Calculated properties

Crystal, Symmetry, Case, Functional, Remark, Result
hafnium palladium silicide HfPdSi2, "Pmc21, orthorhombic", "(010) surface plane, d_slab = 13.9 Å", DFT (PBEsol), -, average DOS within approximately ±0.2 eV of the Fermi level 0.646 states/eV per atom
Ca-Zr-Ir-Al compound CaZrIr2Al, "I-4m2, tetragonal", "(100) surface plane, d_slab = 6.3 Å", DFT (PBEsol), -, workfunction 3.80 eV
thallium nickel oxide TlNi3O6, "C2/m, monoclinic", "(010) surface plane, d_slab = 12.7 Å", r²SCAN+rVV10, -, ionization potential (IP) 5.73 eV
HfGeO4 (hafnium germanate), "I41/a, tetragonal", "(101) surface plane, d_slab = 4.4 Å", vdW-DF3-opt1, -, electron affinity 3.72 eV
LuSbO4, "P4/nbm, tetragonal", -, DFT (PBEsol), -, average electronic part of the relative permittivity 4.973; long-wavelength index of refraction (isotropic average) 2.230
Ir-Pt-Cu-Ni compound Ir4Pt4Cu5Ni, "P1, triclinic", -, HISS, -, average DOS within approximately ±0.4 eV of the Fermi level 0.565 states/eV per atom
zirconium iron silicide ZrFe4Si2, "P42/mnm, tetragonal", -, HSE06 hybrid DFT, -, calculated band gap 0.00 eV
Y8ON3, "C222, orthorhombic", -, r2SCAN meta-GGA, -, mean interatomic distance between nitrogen and its 6 nearest neighbouring atoms 2.427 Å
wurtzite-stannite Cu2HgGeS4, Pmn21, "Ga substituting for Ge, 1 in 4", DFT-LDA, doubtful: it includes the strain energy of another functional's geometry, energy of substitution -0.66 eV
Ta-Mo compound Ta3Mo5, "I4mm, tetragonal", "neutral Mo-on-Ta antisite (next to 10 Mo and 4 Ta), 32-site supercell, μ_Mo at the Mo-rich limit", DFT (PBEsol), -, formation energy E_f -0.36 eV
La-Ir compound LaIr, "P63/mmc, hexagonal", "Sr-for-La substitution, 1 out of 16", DFT (PBEsol), -, average DOS within approximately ±0.4 eV of the Fermi level 0.494 states/eV per atom
lithium uranium nitride LiUN2, "I41/amd, tetragonal", "(001) surface plane, d_slab = 11.0 Å", TASK, -, workfunction 1.11 eV
Mn-Pd-Al compound MnPd3Al4, "P4/mmm, tetragonal", "(110) surface plane, d_slab = 8.4 Å", HSE12, doubtful, workfunction 4.73 eV
barium silver chromium telluride BaAgCrTe3, "P21/m, monoclinic", "(010) surface plane, d_slab = 8.5 Å", DFT (PBEsol), -, workfunction 3.94 eV
barium hafnium oxide Ba3Hf2O7, "I4/mmm, tetragonal", "vanadium-for-Hf substitution, 1 out of 4", PBEsol+U, doubtful, total spin magnetic moment of the cell 1 μB
Cd2Zn4STe5, "Cm, monoclinic", -, r2SCAN meta-GGA, -, ΔH_f -0.60 eV atom⁻¹
Au-Cu compound Au2Cu13, "P-1, triclinic", "Cd-for-Au substitution, 1 out of 4", HSE06 hybrid DFT, -, energy of substitution 0.30 eV
nickel arsenide Ni5As, "C2/m, monoclinic", "(110) surface plane, d_slab = 4.1 Å", r²SCAN+rVV10, -, surface energy σ 1.99 J/m^2
NbGeTe4, "Cmc21, orthorhombic", "two-dimensional (2D) nanosheet, number of layers: 1", rVV10, -, workfunction 4.61 eV
Sr-Ca-Sn compound SrCaSn, "F-43m, cubic", -, r2SCAN meta-GGA, -, ΔH_f -0.74 eV atom⁻¹
Mg-Pt-Pd compound Mg2Pt3Pd8, "P-1, triclinic", -, PET-MAD-S 1.6 (machine-learned potential), -, G_H 48.02 GPa; E_VRH 130.8 GPa; polycrystalline Poisson's ratio ν (Hill average) 0.362; longitudinal wave velocity of the polycrystalline aggregate 4.206 km/s; polycrystalline shear wave velocity 1.957 km/s; Debye temperature (elastic) 265.3 K
Ir-Ni compound IrNi7, "Fm-3m, cubic", "Ru-for-Ir substitution, 1 out of 4", SOGGA, -, average DOS within approximately ±0.4 eV of the Fermi level 1.612 states/eV per atom; DOS spin polarization near E_F -42.28 %; maximum site-projected spin moment 0.816 μB
Mo-Pt-Cu compound MoPt5Cu4, "P4/mmm, tetragonal", "(101) surface plane, d_slab = 8.2 Å", r²SCAN+D3(BJ)+SOC, -, workfunction 4.93 eV
Ti-W-Mo-Al compound TiWMoAl, "F-43m, cubic", "(110) surface plane, d_slab = 8.8 Å", DFT-LDA, doubtful: it includes the strain energy of another functional's geometry, surface energy σ 2.40 J/m^2
Mg-Pt compound MgPt3, "Cmmm, orthorhombic", "Li-for-Mg substitution, 1 out of 8", OFR2, -, average DOS within approximately ±0.4 eV of the Fermi level 0.675 states/eV per atom
Cu-Al compound CuAl6, "I4/mmm, tetragonal", -, DFT (PBEsol), -, average DOS within approximately ±0.4 eV of the Fermi level 0.346 states/eV per atom
ordered SnS1.5Te0.5, -, "Bi-for-Sn substitution (next to 4 S and 2 Te) in a sheet, 1 out of 12", r2SCAN meta-GGA, -, calculated width of the largest electronic gap close to E_F 0.735 eV; calculated energy separation between the highest filled and lowest empty states 0.000 eV
Ca3GaO, Pm-3m, -, DFT-LDA, -, average DOS within approximately ±0.4 eV of the Fermi level 0.578 states/eV per atom
lanthanum rhodium nickel silicide LaRhNiSi2, "I-4m2, tetragonal", -, MACE-MPA-0 (machine-learned potential), -, ΔH_f -0.90 eV atom⁻¹
beta-magnesium molybdate, -, "Cu-for-Mo substitution (site 1 of 2), 1 out of 4", HSE06 hybrid DFT, -, calculated energy separation between the highest filled and lowest empty states 1.629 eV; total spin magnetic moment of the cell 3 μB; maximum site-projected spin moment 0.932 μB
Zr-Cu-Ga compound ZrCuGa, "P-6m2, hexagonal", "Hf-for-Zr substitution (site 1 of 2), 1 out of 12", BEEF-vdW, -, energy of substitution 0.19 eV
Au-In-Sn compound Au6In2Sn, "C2/m, monoclinic", "(100) surface plane, d_slab = 4.3 Å", DFT (PBEsol), -, surface energy σ 0.78 J/m^2